| compound | system | functional | mean distance from F to 2 Ga neighbours (for the defect's F) [Å] |
|---|---|---|---|
| wurtzite gallium nitride | F at the N position, charge 0, C1 symmetry | PBEsol at r2SCAN's lattice | 1.958 |